Calculated properties

Formula, Space group, Method, Effective mass of electrons [m₀]
HfZr3O8, P422, r²SCAN, 0.97
Al4LuLa3O12, "Im-3m, #229", PBEsol, 0.52